{"compound": "[TeO2(H3SiO4)(OH)3]²⁻(aq)", "system": "octahedral, singlet, ligand bound by 1 O, protonated at O ×3; ligand, in any protonation state: silicate", "method": "B3LYP-D4/C-PCM with no outer waters", "O–H distance for the bond involving the most positive hydrogen atom [Å]": 0.969, "zero point energy E_ZP [kJ/mol]": 244.3, "CN_Te": 6}
{"compound": "CuAu-I ordered In0.5Ga0.5As", "system": "Nb-for-Ga substitution (Nb_Ga), ordered alloy, ground-state structure in each charge state", "method": "HSE06", "remark": "not checked against measurements", "V_rel (q = +1, E_F = VBM) [Å^3]": 8.0, "relaxation volume for q = +1, E_F at the CBM [Å^3]": 24.6, "dΔE_f/dε for (001) in-plane biaxial strain (positive in tension), q = +1, ε_F = 0 at the VBM [meV/%]": -87, "strain derivative of the defect formation energy, dE_f/dε, for uniaxial tensile stress along [100] (tetragonal cell axes), q = +1, E_F at the VBM [meV/%]": -42}
{"compound": "OH/Rh(100)", "system": "slab cell with a surface area of 1.16 nm²", "method": "rev-vdW-DF2", "remark": "lies above a mixture of thinner and denser layers in rev-vdW-DF2", "work function at a coverage of 5.2 per nm² [eV]": 5.00, "mean Bader charge per adsorbate at 5.2 per nm² [e]": -0.42, "work function at a coverage of 8.6 per nm² [eV]": 4.83, "mean Bader charge per adsorbate at 8.6 per nm² [e]": -0.42}
{"compound": "amorphous InGaO_x (In/Ga = 1/5)", "system": "H atom (of a hydroxyl; nearest O at 0.992 and 1.77 Å; its O has Ga at 1.91 Å (which has 4 O), Ga at 1.95 Å (5 O)) at interstitial H (charge +1; as a hydroxyl; nearest metals Ga at 2.3 Å, Ga at 2.5 Å, Ga at 2.6 Å, Ga at 2.7 Å and Ga at 2.9 Å)", "method": "LAK on r²SCAN geometries", "remark": "such values missed their lab check, which had only other elements; a learned potential made the glass", "electric quadrupole coupling constant C_Q of the ²H nucleus [MHz]": 0.211, "quadrupole asymmetry parameter η": 0.08}
{"compound": "reaction Al(Me-amd)* → Al* + Me-amd* on Al-terminated NiAl(100)", "system": "Me-amd: N,N'-dimethylacetamidinate", "method": "rev-vdW-DF2", "Al-N bond length in the transition state (breaking bond) [Å]": 3.18, "imaginary frequency of the transition state (magnitude, rigid slab) [cm-1]": 129, "net QTAIM charge on the adsorbate in the transition state [e]": -2.28, "ZPE correction to E_a,fwd [eV]": -0.04}
{"compound": "4H-SiC", "system": "Ca-for-C substitution (Ca_C), 4H polytype, off-center Ca_C(h), charge state +3, 1 unpaired electron", "method": "HSE06", "remark": "rough, as its electronic state depends on the k-points", "4th shortest Ca···Si contact distance among Si atoms adjacent to Ca or to its initial position [Å]": 2.75, "stretching constant k(Ca–Si) for the 4th nearest Si among atoms neighboring Ca or its starting site [eV/Å²]": 6.0}
{"compound": "cubic Ni(2 2 1) surface", "space_group": "Fm-3m, #225", "system": "off-cut from (111), not reconstructed", "method": "RPBE on rescaled PBEsol geometries", "remark": "not checked against measurements", "E_vac − E_F [eV]": 4.53, "experiment": "Ni (Fm-3m): work function = 5.35 eV"}
{"compound": "Pd(111) whose terrace holds 1.0 Br atoms per nm²", "system": "etch step *Pd + *Br → PdBr(g) (the Pd is an adatom, and takes Br from the terrace), 1.05 nm² slab cell", "method": "r²SCAN+rVV10", "remark": "not checked against measurements; a higher saddle may lie on the way; r2SCAN+rVV10's magnetism here may be an artefact; the open-shell product is less sure", "maximum energy climb along the path through desorption, from any state to a later one [eV]": 3.61}